[r2SCAN meta-GGA] Li3Zn in I4/mmm, no. 139, in the unit cell of Pd3Zn: DOS within ~0.2 eV of EF = 0.341 states/eV per atom, ⟨vF⟩ = 9.190 10⁵ m/s
[SevenNet-l3i5 (machine-learned potential)] Sr2Li2SSeF2 in P4mm, no. 99: stiffness matrix element C44 = 29.02 GPa, isotropic Poisson ratio (VRH) = 0.268, isotropic aggregate VP = 4.909 km/s, vt (polycrystal) = 2.762 km/s, elastic-constant Debye temperature TD = 344.6 K
[BLYP] Ba2HgP2 in I4/mmm: formation energy per atom = -1.0 eV per atom
[r2SCAN+D3(BJ)-ATM] MgSnP2 in I-42d, +3.6% uniaxial strain along [110]: lowest zone-center optical phonon frequency (negative if imaginary) = 91.08 cm⁻¹, mean electronic dielectric constant ε∞ = 8.136, orientationally averaged refractive index in the long-wavelength limit = 2.852
[SevenNet-0 (machine-learned potential)] orthorhombic LaScO3, (001)-plane biaxial strain: -0.8%: strain energy per atom = 1.330 meV/atom, mean biaxial stress (tension positive) = -1.969 GPa
[r2SCAN meta-GGA] LiLu2NbO6 in R3, no. 146: G_VRH = 57.09 GPa, Young's modulus E in the Hill approximation = 137.9 GPa, stiffness matrix element C11 = 219.4 GPa, stiffness matrix element C12 = 91.30 GPa, stiffness matrix element C13 = 28.24 GPa
[SevenNet-l3i5 (machine-learned potential)] Sc2ZnIn in P4/mmm, no. 123, [100], [001] shear strain component = +2.25% (remark: without LO-TO splitting): highest optical phonon frequency at Γ = 169 cm⁻¹
[GW (G₀W₀@r2SCAN)] LaAlTe2 in Pm, no. 6, under uniaxial strain of -1.2% in the [001] direction: calculated Eg (direct) = 0.850 eV
[r2SCAN meta-GGA] KNa2LaI6 in R3, no. 146 (remark: without LO-TO splitting): highest optical phonon frequency at Γ = 150 cm⁻¹
[PET-OMat-S (machine-learned potential)] InGa3AlP5 in Cm, no. 8: isotropic aggregate VP = 5.837 km/s, vt (polycrystal) = 3.365 km/s, elastic-constant Debye temperature TD = 397.7 K
[r2SCAN meta-GGA] In2GaAsBi2 in I-4m2, on the lattice of In2GaAsSb2: mean nearest-neighbour (NN) spacing = 2.663 Å, average distance from the Bi site to its 4 nearest neighbors = 2.757 Å
[MS-PBEl] Ce6Ga2ON in Fm-3m, no. 225 (remark: doubtful: it includes the strain energy of another functional's geometry): formation energy per atom = -1.1 eV per atom